Simulation summary

Calculations on Co$_2$MnO$_6$ [Cmce, No. 64] with r²SCAN+U+rVV10 yield a formation energy per atom of -1.12 eV atom⁻¹.

With r²SCAN+rVV10, we obtain for Cs$_3$Pm$_3$PuS$_8$ [R-3m, No. 166] a formation energy per atom of -2.07 eV atom⁻¹.

Calculations on Zr6CuGa2 [P-62m] with r²SCAN yield a formation energy per atom of -0.36 eV atom⁻¹.

With r²SCAN, we obtain for La$_6$Sb$_4$O$_{12}$Se$_3$ [Fd-3m, No. 227] a formation energy per atom of -2.70 eV atom⁻¹.

Calculations on Sr$_3$GeCl$_2$ [Immm, No. 71] with r²SCAN+rVV10 yield a formation energy per atom of -1.77 eV atom⁻¹.

With r²SCAN, we obtain for Sr2PtZn4Ge3 [P-4m2] a formation energy per atom of -0.49 eV atom⁻¹.

With r²SCAN, we obtain for Sc$_2$PdZn$_3$ [Fmmm, No. 69] a formation energy per atom of -0.53 eV atom⁻¹.

Calculations on Hf$_2$Ti$_4$Al$_3$N$_3$ [C2/c, No. 15] with r²SCAN yield a formation energy per atom of -1.26 eV atom⁻¹.

Calculations on YCu4Au3O12 [Im-3] with r²SCAN yield a formation energy per atom of -0.89 eV atom⁻¹.

Calculations on BaV$_{13}$O$_{18}$ [P-1, No. 2] with r²SCAN+U yield a formation energy per atom of -2.48 eV atom⁻¹.

With r²SCAN, we obtain for CaLa6Y [P4/mmm] a formation energy per atom of 0.01 eV atom⁻¹.

Calculations on C14 Laves phase KAu$_2$ [P6$_3$/mmc, No. 194] with r²SCAN yield a formation energy per atom of -0.34 eV atom⁻¹.

With r²SCAN, we obtain for Pr$_2$Nb$_2$O$_7$Cl$_2$ [C2/m, No. 12] a formation energy per atom of -3.16 eV atom⁻¹.

With r²SCAN+rVV10, we obtain for Nd(HSeO$_3$)(SeO$_3$)·2H$_2$O [P2$_1$2$_1$2$_1$, No. 19] a formation energy per atom of -1.48 eV atom⁻¹.

With r²SCAN, we obtain for Na$_3$PaGe$_2$S$_6$ [C2/m, No. 12] a formation energy per atom of -1.19 eV atom⁻¹.

With r²SCAN, we obtain for LaAuInGa$_2$ [Imm2, No. 44] a formation energy per atom of -0.68 eV atom⁻¹.